bare Ir(111), band of the rock of CH3 bonded to C (mixed with the twist of CH2 bonded to C and Ir; twist of CH2 bonded to C and Zn; the highest in wavenumber of 3 such; 2 modes per cell) at the reacting site before the step ZnEt* → Zn* + Et* (earlier: ZnEt2 dissociates at its bond to Et), 1.0 nm² cell by r²SCAN+rVV10 (remark: such values missed their lab check in r2SCAN+rVV10; noisy force constants) → harmonic wavenumber (intensity-weighted mean) 1233 cm-1, harmonic wavenumber with D in place of H 968 cm-1
amorphous-phase GeSe2, one Kr atom by transition-state theory on PBE0-D3(BJ) on r²SCAN+rVV10 geometries (remark: not checked against measurements; a learned potential made the glass; uncertain by an order of magnitude or more; a real film may be far more permeable; in some cells one of the path's saddles is unconfirmed, so the barrier may be too low) → log10 of the permeability in mol/(m s Pa) (dilute gas, 25 °C, median over 5 cells) -28.6, log10 of the permeability in mol/(m s Pa) (dilute gas, 200 °C, median over 5 cells) -23.3, log10 of the permeability in mol/(m s Pa) (dilute gas, 400 °C, median over 5 cells) -20.6
H-saturated Ge(100)-(2×1) dimer surface, one H per dimer atom, reaction Ge-H* + ZnEt2 → Ge-Et* + ZnHEt (ligand's swap with surface hydrogen), 1.28 nm² cell by r²SCAN+rVV10 → Ge-C distance at the transition state (a bond that the reaction forms) 2.67 Å, Zn-H distance at the transition state (a bond that the reaction forms) 1.64 Å, Ge-H distance at the transition state (a bond that the reaction breaks) 1.92 Å, Zn-C distance at the transition state (a bond that the reaction breaks) 2.10 Å, lower bound on the transition state's imaginary frequency 124 cm-1
zinc monoselenide, missing selenium atom, charge 0 by r²SCAN (remark: such values missed their lab check, which had only other elements) → initial-state Zn 2p binding-energy shift from the perfect crystal (mean over 3 atoms 1.9 Å from the defect's centre) 0.14 eV, initial-state Zn 2p binding-energy shift from the perfect crystal (one atom 3.0 Å from the defect's centre) 0.55 eV, initial-state Se 3d binding-energy shift from the perfect crystal (mean over 6 atoms 3.8 Å from the defect's centre) -0.04 eV, initial-state Se 3d binding-energy shift from the perfect crystal (mean over 3 atoms 3.9 Å from the defect's centre) -0.11 eV, initial-state Se 3d binding-energy shift from the perfect crystal (mean over 3 atoms 4.0 Å from the defect's centre) 0.18 eV
free-standing porous graphene (ten atoms of two edge-sharing hexagons removed, all 8 rim atoms singly H-terminated) with one H2 molecule on it, in its physisorption well by r²SCAN+rVV10 → distance of its centre of mass from the sheet's mid-plane 1.96 Å, lateral distance of its centre of mass from the defect's centre 0.17 Å, acute angle between the molecule's axis and the sheet's normal 79 degrees, Bader charge of the molecule 0.00 e, shortest distance from the molecule's H to the sheet's H 2.66 Å, shortest distance from the molecule's H to the sheet's C 3.37 Å
gaseous Ti(tBu)(OMe)3, name: (tert-butyl)trimethoxotitanium by ωB97M-V without VV10//ωB97X-D3(BJ) → dipole moment 1.32 D
hydroxylated α-Al2O3(0001), with 15.3 bridging OH per nm², band of the Al-O stretch of OH bonded to two Al and Ru (one mode per cell) at the reacting site after the step O-H* + RuCp2 → O-Ru(C5H5)* + CpH, 1.4 nm² cell by GGA-PBEsol (remark: such values missed their lab check in r2SCAN+rVV10; the product may have lower forms; less sure, as it couples to atoms that were held) → harmonic wavenumber 645 cm-1
gallium mononitride, scandium atom occupying a gallium lattice site complexed with fluorine in an interstitial position, net spin 1 μB at charge 0 and 0 μB at charge -1 by HISS (remark: one charge is never the lowest (negative U); such values missed their lab check) → relaxation energy (charge -1, from the geometry of charge 0) 2.12 eV